Calculated properties

Rb2ThI4Br2 (space group C2/m)
functional: r2SCAN+rVV10
b-axis hole effective mass: 0.69 m_0
m*h,∥c: 1.1 m_0
mh* (⊥ bc plane): 18 m_0

K2LaCeS4 (space group P2/m)
functional: r2SCAN+rVV10
b-axis hole effective mass: 22 m_0

ZnInSnCl5 (space group C2/c)
functional: r2SCAN+rVV10
hole effective mass at 9° from [10−1]: 1.1 m_0
b-axis hole effective mass: 2.9 m_0
hole effective mass at 14° from [101]: 5.0 m_0

RbKOsF6 (space group P312)
functional: r²SCAN
m*h,∥c: 46 m_0

CuVO3 (space group Cm)
functional: r²SCAN
mh* (⊥ bc plane): 1.9 m_0
b-axis hole effective mass: 2.8 m_0
m*h,∥c: 5.5 m_0

Ce2SiBr2 (space group R-3m)
functional: r2SCAN+rVV10
basal-plane hole effective mass: 18 m_0

Lu5Ru2O12 (space group C2/m)
functional: r²SCAN
b-axis hole effective mass: 8.8 m_0
mh* along a: 9.5 m_0

CdMn5Cl12 (space group C2/m)
functional: r2SCAN+U+rVV10
b-axis hole effective mass: 2.0 m_0
mh* along a: 2.0 m_0

CuInO(PO4) (space group Pnma)
functional: r²SCAN
b-axis hole effective mass: 4.0 m_0
m*h,∥c: 4.8 m_0
mh* along a: 16 m_0

Cd3(TeO3)2Br2 (space group C2/m)
functional: r2SCAN+rVV10
b-axis hole effective mass: 1.1 m_0
hole effective mass at 6° from [10−1]: 1.2 m_0
hole effective mass at 10° from [101]: 2.2 m_0

FrRa2Co2F9 (space group R3m)
functional: r2SCAN+U
basal-plane hole effective mass: 41 m_0

CsHg2AlSe4 (space group I222)
functional: r2SCAN+rVV10
b-axis hole effective mass: 1.4 m_0
mh* along a: 2.4 m_0
m*h,∥c: 4.4 m_0

K4VP2S9 (space group Pna2_1)
functional: r2SCAN+rVV10
b-axis hole effective mass: 0.44 m_0
mh* along a: 2.2 m_0
m*h,∥c: 5.1 m_0

TlAcS2 (space group R-3m)
functional: r2SCAN+rVV10
basal-plane hole effective mass: 0.56 m_0
m*h,∥c: 0.31 m_0

C13H12N4O7 (space group P-1)
functional: r2SCAN+rVV10
m* of holes at 10° from the a-axis: 15 m_0
hole effective mass at 22° from the normal to the ac plane: 33 m_0

BaIn2Se4 (space group Fddd)
functional: r2SCAN+rVV10
m*h,∥c: 1.0 m_0
mh* along a: 1.1 m_0
b-axis hole effective mass: 2.9 m_0

Ta2Ni3Se8 (space group Pbam)
functional: r²SCAN
m*h,∥c: 1.6 m_0
mh* along a: 1.8 m_0
b-axis hole effective mass: 4.4 m_0

Ca9Fe2N8 (space group C2/m)
functional: r²SCAN
mh at 7° to [001]: 0.42 m_0
b-axis hole effective mass: 0.50 m_0
hole eff. mass (7° from bc-plane normal): 1.2 m_0

NaMgHSe (space group R-3m)
functional: r²SCAN
basal-plane hole effective mass: 4.2 m_0
m*h,∥c: 0.42 m_0

Ca3CrN4 (space group Pnma)
functional: r²SCAN
mh* along a: 1.1 m_0
b-axis hole effective mass: 1.3 m_0
m*h,∥c: 7.9 m_0

Cs2SiTe2S (space group C2/m)
functional: r2SCAN+rVV10
b-axis hole effective mass: 0.85 m_0
valence-band hole effective mass at an angle of 8° to the reciprocal axis c*: 2.2 m_0
m* of holes at 8° from the a-axis: 6.5 m_0

Cd5TeSe4 (space group P3m1)
functional: r2SCAN+rVV10
basal-plane hole effective mass: 0.53 m_0

CrRuF6 (space group R-3)
functional: r2SCAN+U
basal-plane hole effective mass: 9.6 m_0
m*h,∥c: 4.4 m_0

KGaO2 (space group Pbca)
functional: r²SCAN
b-axis hole effective mass: 6.7 m_0
mh* along a: 12 m_0
m*h,∥c: 12 m_0

Cs2Cu2HgCl6 (space group C2/m)
functional: r2SCAN+rVV10
b-axis hole effective mass: 1.0 m_0
mh at 16° to [001]: 3.6 m_0
hole eff. mass (16° from bc-plane normal): 17 m_0

Mn2ZrWO8 (space group Cmmm)
functional: r2SCAN+U
b-axis hole effective mass: 0.64 m_0
mh* along a: 4.8 m_0
m*h,∥c: 5.4 m_0

ThSnI6 (space group P-31c)
functional: r2SCAN+rVV10
basal-plane hole effective mass: 0.49 m_0
m*h,∥c: 0.43 m_0

Nd5Pm3N8 (space group R-3m)
functional: r²SCAN
basal-plane hole effective mass: 0.45 m_0
m*h,∥c: 0.44 m_0

Ba2ZnSi2O7 (space group C2/c)
functional: r²SCAN
hole eff. mass (30° from bc-plane normal): 2.0 m_0
b-axis hole effective mass: 3.2 m_0
mh at 30° to [001]: 12 m_0

LiAg5Br6 (space group P3m1)
functional: r2SCAN+rVV10
basal-plane hole effective mass: 0.77 m_0

Li2HfTiPt2Ga2 (space group P-4m2)
functional: r²SCAN
basal-plane hole effective mass: 0.88 m_0
m*h,∥c: 1.2 m_0

NaLi3V4O12 (space group C2)
functional: r²SCAN
hole eff. mass (4° from bc-plane normal): 3.4 m_0
b-axis hole effective mass: 4.0 m_0
mh at 4° to [001]: 29 m_0